Simulation summary

Within PBE0-D3(BJ)//ωB97X-D3(BJ), the gas-phase dissociative ionization e⁻ + SiI(OMe) → Si(OMe) + I⁺ + 2 e⁻ (remark: not checked against measurements) is found to have a thermodynamic threshold energy at 0 K of 13.55 eV. Within HISS, C_{O} in monoclinic Ga₂O₃ (O sublattice position coordinated by 3 Ga atoms, mean separation 1.87 Å, total spin magnetization 1 μB (charge state +5), 0 μB (charge state +4)) (remark: it has rearranged away from the named sites; the same atoms are lower as another defect; an unsure charge correction; such values missed their lab check) is found to have a Franck–Condon shift d_FC in charge state +5, from the geometry of charge state +4 of 1.58 eV and a Franck–Condon shift d_FC in charge state +4, from the geometry of charge state +5 of 2.49 eV.